{"formula": "Na4Ga3Ge3O12Cl sodalite", "xc": "r2SCAN meta-GGA", "one-dimensional r.m.s. amplitude of vibration of sodium atoms at 0 K [Å]": 0.068, "one-dimensional r.m.s. amplitude of vibration of gallium atoms at 0 K [Å]": 0.040, "one-dimensional r.m.s. amplitude of vibration of germanium atoms at 0 K [Å]": 0.038, "one-dimensional r.m.s. amplitude of vibration of oxygen atoms at 0 K [Å]": 0.062, "one-dimensional r.m.s. amplitude of vibration of chlorine atoms at 0 K [Å]": 0.066}
{"formula": "monoclinic ScSe2", "sg": "C2/m", "xc": "r2SCAN meta-GGA", "mean Sc on-site force constant [N/m]": 110, "mean Se on-site force constant [N/m]": 115}
{"formula": "LiPF6", "sg": "R-3", "xc": "r2SCAN meta-GGA", "remark": "without LO-TO splitting", "top zone-centre optical mode [cm-1]": 810}
{"formula": "monoclinic Ca2BiF", "sg": "P2_1/c", "xc": "r2SCAN+SOC", "remark": "The undoped crystal's own electrons and holes change the coefficient by 10 μV/K or more up to 10¹⁸ per cm³ at 900 K, and the second set's often at heavier doping and lower temperature too. Those values hang on the gap, and on giving electrons and holes the same relaxation time. r2SCAN usually makes a gap too narrow", "σ/τ in the direction of maximum conductivity at zero doping and T = 600 K [×10¹⁸ per Ω m s]": 0.00024, "σ/τ in the direction of maximum conductivity at zero doping and T = 900 K [×10¹⁸ per Ω m s]": 0.014, "σ_2/τ (undoped, 600 K) [×10¹⁸ per Ω m s]": 0.00021, "σ_2/τ (undoped, 900 K) [×10¹⁸ per Ω m s]": 0.012, "smallest eigenvalue of the σ/τ tensor at zero doping and 600 K [×10¹⁸ per Ω m s]": 1.4e-05, "smallest eigenvalue of the σ/τ tensor at zero doping and 900 K [×10¹⁸ per Ω m s]": 0.0013}